rev-vdW-DF2 gives SiCl2 on Co/Si-terminated CoSi(100) with 10.2 preadsorbed O atoms/nm² (1.17 nm² surface supercell) (remark: the surface itself rearranges; the layer rearranges into a lower form than its reference; may include a further rebuilding of the surface) a q_Bader(ads) of -0.07 e and a change in surface work function after adsorption of -0.13 eV.
r²SCAN+rVV10 predicts that a C atom (in C4FeO4; bonded to O and Fe; C-O 1.15 Å, C-Fe 1.75 Å; one of 2 alike) of the adsorbed product of the step Fe(CO)5 → Fe(CO)4* + CO on hydroxylated α-Al2O3(0001) (15.3 bridging OH/nm²) (areal coverage of 0.73 per square nanometer) (remark: the product may have lower forms) has a height above the topmost non-hydrogen atom of the adsorbate-free surface of 3.1 Å.
rev-vdW-DF2 predicts that Ni_Mo in MoSi2(10-11) (hexagonal, Si termination, site depth 4.6 Å) (remark: this method missed its lab check on pure metals) has a substitution energy relative to bulk Mo and ferromagnetic bulk Ni of 1.62 eV.
r²SCAN ΔSCF gives the Ag_Ga defect in CuAu-I ordered In0.5Ga0.5As (In and Ga in alternate (001) planes (the real alloy is mostly random), charge 0, atom: Ga with 4 As at 2.42 to 2.49 Å, 4.3 Å from the defect) (remark: such values missed their lab check, which had only other elements; the ground state's spin is unsure; one k-point can split like atoms by about 0.3 eV; less sure, as charge may have moved towards the hole) a Ga 2p core-level shift (CLS) referenced to the ideal bulk crystal of -0.20 eV and a final-state relaxation contribution to the Ga 2p BE shift from the perfect-lattice value of -0.04 eV.
r²SCAN gives the Fe_Al defect in ordered In0.25Al0.75As (space group P-43m) (atomically ordered alloy) an iron Bader net charge at a total defect charge of 0 of 0.88 e and an iron Bader net charge at a total defect charge of -1 of 0.76 e.
RPBE//rev-vdW-DF2 gives Al(CH3)2Cl adsorbate on gamma-TiAl(110) (Al termination) precovered with I at 6.6 nm⁻² (1.37 nm² surface supercell) (remark: the same calculation in rev-vdW-DF2 missed its lab check on clean surfaces; the surface itself rearranges; the layer rearranges into a higher form than its reference, and a lower one may exist; an adsorbed state may be short-lived; may include a further rebuilding of the surface; it binds differently on the clean surface) a shift in adsorption energy vs. the clean surface (positive if weaker) of 0.67 eV.
DLPNO-CCSD(T)/CBS//B3LYP-D4 plus ωB97M-V/SMD solvation predicts that the aqueous reaction CH3C(O)OOH + SiF3(Si(GeH3)(SiH3)2) → CH3COOH + SiF3(OSi(GeH3)(SiH3)2) (undissociated molecules at 1 mol/L in pure water, no explicit solvent) (remark: checked against only a few measurements) has a ΔrG(25 °C) of -512.0 kJ/mol.
r²SCAN on r²SCAN+rVV10 geometries predicts that a C atom (bonded to 2 C, and to 2 Rh of the surface) of intact adsorbed dicobalt hexacarbonyl tert-butylacetylene on bare Rh(111) slab (areal coverage of 1.01 per square nanometer) (remark: partly dissociated, with a bond stretched by over 18%; at best metastable, as a reacted form is lower) has a ground-state q_Bader(C) of -0.17 e, a net Bader charge of the core-ionized carbon atom, core-hole charge included of -1.06 e and a Bader electrons gained by the adsorbate upon core-hole creation (overestimates the charge transfer) of 1.10.